Calculated properties

Pd5InSb [P4/mmm] was studied in DFT (PBEsol), where its density of states N(E) averaged over approximately EF ± 0.4 eV equals 0.224 states/eV per atom.
Within OFR2, Ti₃Nb₂Ge₃ [P6₃/mcm, no. 193] is found to have a density of states N(E) averaged over approximately EF ± 0.4 eV of 0.711 states/eV per atom.
A Eu_Sr center in SrSi₂ (strontium disilicide) [R3̄m, no. 166] (1/8 substitution) was studied in DFT (PBEsol), where its density of states N(E) averaged over approximately EF ± 0.4 eV equals 0.462 states/eV per atom, its spin polarisation in the vicinity of the Fermi level equals 53.41 %, its net spin magnetization integrated over the cell equals 6.952 μ_B and its largest on-site spin moment equals 6.753 μ_B.
A neutral V_Ru center (14-fold site) in Ta₄WRu₃ [I4/mmm, no. 139] (32-site supercell) was studied in r2SCAN meta-GGA, where its density of states N(E) averaged over approximately EF ± 0.4 eV equals 0.692 states/eV per atom.